With r2SCAN, we obtain for K2TlInAu4I8 [No. 16] (remark: doubtful: the cell and its end members may not have kept one structure) an alloy formation enthalpy from the I222 parent compounds KTlAu$_2$I$_4$ and KInAu$_2$I$_4$ of 0.079 meV/atom.